Calculated properties

Within bond-order (force field), Cd3ZnTe4 in Amm2 (remark: without LO-TO splitting) is found to have a highest-frequency Γ mode without LO–TO splitting of 223 cm^-1.

Within HSEsol+SOC, AgSn3 in P4/mmm is found to have an average volume per atom of 24 Å³/atom.

Na2LiSbSe4 in I-4 was studied in PET-OMat-S (machine-learned potential), where its ΔHf equals -0.7 eV atom⁻¹.

Within rSCAN, Hf₂Pd₃Pt₃ in Fmmm (remark: doubtful: it includes the strain energy of another functional's geometry) is found to have a ΔHf of -1.1 eV atom⁻¹.

BaZn₂O₃ in Immm was studied in rigid-ion Morse (force field) (remark: doubtful: it relaxed to a cell whose proportions differ from the given one's by over 8%), where its average volume per atom equals 13 Å³/atom.

Within HSE06, Sc₂ZrN₃ in I4/mmm is found to have a D(E) averaged from about 0.2 eV below to about 0.2 eV above EF of 0.151 states/eV per atom.

Mg₂LiAg in Fm3̄m was studied in PBEsol, where its ΔHf equals -0.2 eV atom⁻¹.

Within r2SCAN+SOC, NbPdGe in I4mm is found to have a ΔHf of -0.2 eV atom⁻¹.